Calculated properties

SevenNet-l3i5 (machine-learned potential) gives CrSrO2 (space group P4/mmm) ((100) biaxial strain, ε = +1%) a strain-induced change in total energy of 1.718 meV/atom and a mean in-plane normal stress in the tension-positive convention of 1.897 GPa.

HSE predicts that V3CAs (space group Cmcm) has a density of states N(E) averaged over approximately E_F ± 0.2 eV of 0.493 states/eV per atom.

r²SCAN predicts that HfZrV2N4 (space group R3m) has a cell volume per atom of 10.3 Å3/atom.

HSE gives hafnium titanate (space group Cmmm) a theoretical lowest direct band-gap energy E_dir of 3.908 eV, a G_H of 119.9 GPa, a Hill Young's modulus E_H of 308.4 GPa, a ν_VRH of 0.286, a longitudinal wave velocity of the polycrystalline aggregate of 7.509 km/s and a shear sound speed (polycrystalline) of 4.112 km/s.

HSE gives Ni2Pd2TiHf2Sb4 (space group Pm) (at 8 gigapascals) a theoretical energy gap of 0.00 eV.

MACE-MPA-0 (machine-learned potential) gives Al4AuCo2 (space group Imm2) (remark: doubtful: it relaxed to a cell whose proportions differ from the given one's by over 8%) a bulk modulus of 122 GPa.

Experiment gives unstrained Cu2MnSnS4 (stannite, I-42m) a band gap of 1.59 eV (direct). GGA-PBEsol predicts that stannite Cu2MnSnS4 (space group I-42m) (+0.5% uniaxial strain along [001]) has a theoretical energy gap of 0.00 eV.

r²SCAN gives B6PBi3Sb2 (space group P3m1) (+0.8% uniaxial strain along [1-100]) a strain-induced change in total energy of 0.598 meV/atom and a uniaxial stress (tension positive) of 1.442 GPa.

HSE06+D3(BJ) predicts that Ag2TeCl6 (space group R-3) ((11-20) biaxial strain, ε = +0.5%) has a theoretical energy gap of 3.48 eV.

GGA-PBEsol gives Zn8NbHf3 (space group P3m1) a cell volume per atom of 15.5 Å3/atom.

SOGGA predicts that In4AsSb3 (space group I-42m) has a c44 of 28.84 GPa, a ν_VRH of 0.301, a calculated Vickers hardness (empirical relation) of 3.278 GPa, a longitudinal wave velocity of the polycrystalline aggregate of 3.646 km/s, a shear sound speed (polycrystalline) of 1.946 km/s and a Debye temperature from elastic constants of 202.7 K.

HSE predicts that RuLuBa2O6 (space group Fm-3m) (initialized in the R-3 phase) (remark: not the ground state) has a theoretical energy gap of 2.07 eV.

CAM-B3LYP predicts that Ga5AlB2N8 (space group P3m1) (at 6 GPa) has a theoretical energy gap of 7.39 eV.

PET-MAD-S 1.6 (machine-learned potential) gives In2SeS (space group P2/m) (remark: doubtful: it relaxed to a cell whose proportions differ from the given one's by over 8%) a cell volume per atom of 26.1 Å3/atom.

r²SCAN predicts that Hf4C2AsSe (space group P-6m2) has a unit-cell parameter a of 3.427 Å, a unit-cell parameter c of 12.39 Å, a D_calc of 11.75 g/cc and an average nearest-neighbor distance ⟨d_NN⟩ of 2.418 Å.

HSE predicts that HfBaAsPO8 (space group Cm) (under biaxial strain of +2.4% in the (100) plane, other dimensions fixed) has a theoretical lowest direct band-gap energy E_dir of 6.342 eV, a strain-induced change in total energy of 8.919 meV/atom and a mean in-plane normal stress in the tension-positive convention of 3.973 GPa.